Simulation summary

formula	symmetry	case	functional	result	experimental value
Li2IrC	P6/mmm	-	r2SCAN+rVV10	magnetic moment 0.00 μB/atom	-
NaBaNiH3	P6_3/mmc	-	r2SCAN	formation energy -0.37 eV/atom	-
ZnSi2O5	Cmme	-	r2SCAN	magnetic moment 0.00 μB/atom	-
MoO3	R3c	-	r2SCAN, of the electrons alone	RI 2.286; optical birefringence 0.234	MoO3 (Pnma): refractive index 2.3
Li2Sb	Cmcm	-	r2SCAN+rVV10, from the optical spectrum	plasma frequency of the Drude term 5.03 eV	-
LaMgSnH	P4/nmm	-	r2SCAN	mass per unit volume 5.49 g/cm3; E_coh 3.54 eV/atom; DOS at the Fermi level 0.041 per eV per atom	-
Ti3TaC4	Pm-3m	-	phonons alone in PBEsol, at 300 K	electron mean free path at 300 K 10.0 nm	-
YMg5Pt	P4/mmm	wavelength: 633, thickness: 10	PBEsol	minimum ħω_p over polarizations 3.81 eV; R(633 nm) 51 %; localised surface plasmon Q factor (−ε1/ε2) for 633 nm light 0.25; CIE L* 77; CIE a* 1; b* color value (+ yellow, − blue) -3	-